Calculated properties

Within HSE06 ΔSCF on r2SCAN+rVV10 geometries, a surface O atom (bonded to H and 2 La, and to Zr of the adsorbate; 0.2 Å above the adsorbate-free surface's top heavy atom) beside the adsorbed product of the step O-Zr(NEtMe)3* + H2O → O-Zr(NEtMe)2(OH)* + HNEtMe (earlier: Zr(NEtMe)4 binds at O-H and loses NEtMe as HNEtMe) on hydroxylated (0001) surface of hexagonal La$_2$O$_3$ with 10.0 OH groups per nm² (areal coverage of 0.83 per square nanometer) (remark: its lab check passed, but had no case like this; one of several forms of this termination; the surface is metastable, as it has a lower form; the substrate's O line converged slowly; the product may have lower forms; a little less sure, as it converged slowly) is found to have an O 1s CLS relative to the substrate component of 2.93 eV.
Within HSE06 on r2SCAN geometries, an In atom (bonded to 5 O at 2.08 to 2.25 Å) in amorphous mixed oxide of indium, gallium and zinc in the atomic proportions 1:1:4 (pristine structure from quench run 5) (remark: such values missed their lab check, which had only other elements; a learned potential made the glass) is found to have a ¹¹⁵In quadrupole coupling C_Q (eQV_zz/h) of 170 MHz.
an isolated Si atom adsorbed on diamond(111) capped by a full monolayer of H, one per top C atom was studied in GGA-PBEsol (remark: the same calculation in r2SCAN+rVV10 missed its lab check on barriers), where its activation energy for adatom hopping along the easiest direction equals 0.066 eV.
An O atom (of a hydroxyl; neighbours Ga at 1.92 Å (which has 4 O), Zn at 2.03 Å (4 O), Zn at 2.25 Å (5 O); H at 0.982 Å; 0.98 Å from the defect) at an O vacancy holding two H (charge +2; as one H on metal and a hydroxyl; the missing O was bonded to 4 Zn; nearest metals Zn at 1.8 Å, Zn at 1.9 Å, Zn at 2.1 Å, Zn at 2.4 Å and Zn at 3.4 Å) in amorphous Ga-Zn oxide (Ga:Zn = 1:2) was studied in LAK ΔSCF on r2SCAN geometries (remark: a learned potential made the glass; without the cell's charged background, about 0.2 eV higher per unit of positive charge), where its XPS chemical shift ΔE$_b$ of the O 1s level relative to its mean in the defect-free film equals 1.35 eV.
Within r2SCAN with HSE06 band edges, Mn at the Zr position in HZO (Cmmm) (remark: this method missed its lab check on levels) is found to have a ZPL (e⁻ capture at q = 0) of 2.95 eV, a relaxation energy for electron capture in charge state 0 of 1.14 eV, an average vibrational quantum for electron capture by a centre of charge 0 of 73 meV, a lower limit of the Huang-Rhys parameter for electron capture at q = 0 of 15.5, a classical barrier for electron capture by multiphonon emission at a center of charge 0 of 0.71 eV and an emission bandwidth at 300 K for electron capture by a center of charge 0 of 0.72 eV.
An O atom (bonded to 1 In and 3 Zn; 3.41 Å from the defect) at an O vacancy (charge +2; the missing O was bonded to 2 In and 2 Zn; nearest metals Zn at 2.2 Å, In at 2.5 Å, In at 2.6 Å, Zn at 2.7 Å and Zn at 3.1 Å) in amorphous In-Zn oxide (In:Zn = 1:2) was studied in HSE06 on r2SCAN geometries (remark: such values missed their lab check; a learned potential made the glass), where its C_Q(¹⁷O) equals -1.20 MHz.
Within r²SCAN, a V_O–2F cluster near the SiO$_2$/4H-SiC(11$\bar{2}$0) heterointerface (at a depth of 0.6 Å in amorphous SiO$_2$ from interface 1) (remark: one site in one model; shallow levels aren't counted) is found to have an equilibrium defect charge for any Fermi-level position in the band gap of 4H-SiC of 0.00 e.
free-standing defect-free H-phase WSe$_2$ monolayer with one Ta adatom, at 2% biaxial tensile strain (activated state for permeation through the membrane) was studied in r2SCAN+rVV10 (remark: the spin state depends on the k-mesh; the top is a crossing of two electronic states), where its Hirshfeld moment on Ta equals 2.21 Bohr magnetons and its net spin magnetization equals 3 Bohr magnetons.
layered hexagonal Al$_{0.75}$Sc$_{0.25}$N with Si donors on 6.25% of the cation sublattice and compensating metal-site vacancies on 2.08% of it, flat layers imposed (pinned to the wurtzite polymorph's (0001) surface mesh, biaxial in-plane strain of +2%, cation disorder from a single Al$_{32}$Sc$_{12}$Si$_3$N$_{48}$ SQS) was studied in r2SCAN+rVV10, where its effective coordination number of N equals 3.8 and its d$_{mean}$(N), bond length equals 1.915 angstrom.
Within PBEsol ΔSCF on r2SCAN+rVV10 geometries, a C atom (in C2H5N; bonded to 2 H and N, and to 2 Ta of the surface) of reacted SiMe2(NMe2)2 (split into C4H12NSi (on Ta), C2H5N (on Ta) and H (on Ta)) on pristine Ta(110) (areal coverage of 0.81 per square nanometer) (remark: its lab check passed, but had no case like this; other products may be lower) is found to have a C 1s BE (vs. E$_F$, one-point calibration to experiment) of 284.93 eV.
Within PBEsol ΔSCF on r2SCAN+rVV10 geometries, a C atom (in a molecule with no bond to the surface; bonded to 3 H and C) of intact adsorbed BuPO3H2 on hydroxylated α-Al2O3(0001), with 15.3 bridging OH per nm² (coverage 0.73 per nm²) (remark: its lab check passed, but had no case like this) is found to have a BE(C 1s) relative to E$_{vac}$ of the surface prior to adsorption (single-line experimental calibration) of 289.81 eV.
initially bare Nb(110), after adsorbing 6.5 Br per nm² (0.92 nm² cell) was studied in r2SCAN+rVV10, where its n$_{bb}$,broken per simulation cell equals 0.
Within r2SCAN+rVV10 on rescaled rev-vdW-DF2 geometries, outward diffusion of C at the Ni/Si-terminated NiSi(111) surface (axes b < a < c, 1.3 C atoms/nm², from its most stable site 2.15 to 4.3 Å deep to that up to 2.15 Å deep) (remark: not checked against measurements; not the effective barrier, as the route passes a lower minimum that would trap the atom) is found to have a saddle-point energy relative to the initial site, ZPE not included of 0.85 eV.
Within r²SCAN, a Ga atom (bonded to 4 O; 3.46 Å from the defect) at interstitial H (charge +1; as a hydroxyl; nearest metals Ga at 2.3 Å, Zn at 2.6 Å, Zn at 2.6 Å, Ga at 3.0 Å and Zn at 3.3 Å) in amorphous Ga-Zn-O with Ga:Zn = 2:1 (remark: not checked against measurements; a learned potential made the glass; without the cell's charged background, about 0.2 eV higher per unit of positive charge; with the core hole its sign may differ) is found to have a Ga 1s binding energy shift in the initial-state approximation, relative to the Ga mean in the pristine film of 0.07 eV and an initial-state gallium 1s core-electron binding energy minus that of the same atom without the defect of 0.15 eV.
A Ge atom (bonded to 3 Si at 2.41 to 2.43 Å; 2.1 Å from the defect's centre; 1.9 Å into the Si0.5Ge0.5 from the interface) at a Si vacancy (charge -2; 0.7 Å into the Si0.5Ge0.5 from the interface) in a stack of fully strained Si$_{0.5}$Ge$_{0.5}$ on Si(001) was studied in HSE06 ΔSCF (remark: atoms' shifts narrowly missed their lab check; one small model of the interface), where its Ge 2p BE shift (reference: mean line position inside defect-free Si$_{0.5}$Ge$_{0.5}$) equals -1.29 eV.
Within LAK on r2SCAN geometries, an O atom (bonded to 4 In; 3.21 Å from the defect) at an O vacancy holding one H (charge +1; as H on metal; the missing O was bonded to 2 In and 1 Ga; nearest metals Ga at 2.0 Å, In at 2.3 Å, In at 2.7 Å, Zn at 3.7 Å and Ga at 3.8 Å) in amorphous In-Ga-Zn oxide (In:Ga:Zn = 10:1:1) (remark: such values missed their lab check; a learned potential made the glass) is found to have a C_Q(¹⁷O) of 2.49 MHz.